At the DFT (PBE) level, La2CoAlO6 (space group P4/mmm) (+1% equibiaxial strain in (100)) (remark: doubtful) shows a density of states within about 0.2 eV of the Fermi level of 0.216 states/eV per atom.